First-principles data

| Crystal | Theory | Remark | Phonon-limited resistivity at 373 K (xx, along a) [μΩ cm] | Phonon-limited resistivity at 373 K (yy, along b) [μΩ cm] | Phonon-limited resistivity at 373 K (zz) [μΩ cm] | Phonon-limited resistivity at 373 K (xz) [μΩ cm] | Phonon-limited resistivity at 373 K (averaged over directions) [μΩ cm] |
|---|---|---|---|---|---|---|---|
| monoclinic CoGe | RPBE + Boltzmann transport | the same calculation in r2SCAN missed its lab check | 74.1 | 9.49 | 55.9 | 2.57 | 21.9 |